{"compound": "silver grain-boundary diffusion along the CSL Σ5 (310)[001] symmetric tilt boundary in face-centred cubic copper", "method": "r2SCAN", "remark": "this method missed its lab check", "substitutional Ag energy relative to the most stable Ag site there [eV]": 0.00, "relative energy of the substitutional Ag–vacancy pair on Cu sites, referenced to the most stable Ag state there [eV]": 0.56, "energy of the Ag interstitial/interstitialcy relative to the lowest-energy Ag configuration there [eV]": 0.25}